DFT results

We ran r²SCAN on Ti$_4$AlSnC$_2$ (P-6m2) and found that its interband ε2 (0.5 eV) is 31, its interband ε2 (0.75 eV) is 30, its interband ε2 (1 eV) is 32, its interband ε2 (1.25 eV) is 26, its interband ε2 (1.5 eV) is 20 and its interband ε2 (2 eV) is 18.

We ran r²SCAN on Hf$_5$Pd$_9$P$_7$ (Amm2) and found that its interband ε2 (0.5 eV) is 30, its interband ε2 (0.75 eV) is 31, its interband ε2 (1 eV) is 30, its interband ε2 (1.25 eV) is 27, its interband ε2 (1.5 eV) is 23 and its interband ε2 (2 eV) is 20.

When Sr$_2$Ag$_3$Sn (Cm) is calculated with r²SCAN, the interband ε2 (3 eV) is 6.6 and the interband ε2 (5 eV) is 4.0.

We ran r²SCAN on La2NiPdZn4 (Amm2) and found that its interband ε2 (0.5 eV) is 52, its interband ε2 (0.75 eV) is 36, its interband ε2 (1 eV) is 28, its interband ε2 (1.25 eV) is 27, its interband ε2 (1.5 eV) is 23 and its interband ε2 (2 eV) is 25.

When YScRuIr (F-43m) is calculated with r²SCAN, the interband ε2 (3 eV) is 8.6 and the interband ε2 (5 eV) is 11.

When La$_3$PdPt$_3$ (Imm2) is calculated with r²SCAN, the interband ε2 (0.5 eV) is 48, the interband ε2 (0.75 eV) is 29, the interband ε2 (1 eV) is 20, the interband ε2 (1.25 eV) is 14, the interband ε2 (1.5 eV) is 13 and the interband ε2 (2 eV) is 15.

We ran r²SCAN on Ti$_5$FeZn$_4$ (P4/mmm) and found that its interband ε2 (0.5 eV) is 38, its interband ε2 (0.75 eV) is 38, its interband ε2 (1 eV) is 31, its interband ε2 (1.25 eV) is 28, its interband ε2 (1.5 eV) is 26 and its interband ε2 (2 eV) is 22.

We ran r²SCAN on CaLa$_2$Mg (P4/mmm) and found that its interband ε2 (3 eV) is 7.0 and its interband ε2 (5 eV) is 3.1.

We ran r²SCAN on Ca2Pt3Ge4 (Cmce) and found that its interband ε2 (0.5 eV) is 89, its interband ε2 (0.75 eV) is 59, its interband ε2 (1 eV) is 38, its interband ε2 (1.25 eV) is 30, its interband ε2 (1.5 eV) is 23 and its interband ε2 (2 eV) is 18.

When Tl$_3$In$_2$Br$_6$ (C2/m) is calculated with r2SCAN+rVV10, the interband ε2 (3 eV) is 2.2 and the interband ε2 (5 eV) is 7.2.

We ran r²SCAN on SrMg$_3$Pd$_2$ (P6/mmm) and found that its interband ε2 (0.5 eV) is 92, its interband ε2 (0.75 eV) is 40, its interband ε2 (1 eV) is 27, its interband ε2 (1.25 eV) is 16, its interband ε2 (1.5 eV) is 8.8 and its interband ε2 (2 eV) is 4.7.

When BaNi5P2 (Immm) is calculated with r²SCAN, the interband ε2 (3 eV) is 8.9 and the interband ε2 (5 eV) is 5.0.

We ran r²SCAN on AlSn4 (P2/c) and found that its interband ε2 (3 eV) is 11 and its interband ε2 (5 eV) is 2.6.

When NiPt$_5$Zn$_6$ (P2/m) is calculated with r²SCAN, the interband ε2 (3 eV) is 11 and the interband ε2 (5 eV) is 6.8.

We ran r²SCAN on Ba$_2$Rh$_5$Ga$_4$ (Fmmm) and found that its interband ε2 (3 eV) is 9.9 and its interband ε2 (5 eV) is 5.0.

We ran r2SCAN+rVV10 on Sr$_{10}$Bi$_4$O$_3$ (I4/mmm) and found that its interband ε2 (3 eV) is 9.6 and its interband ε2 (5 eV) is 6.2.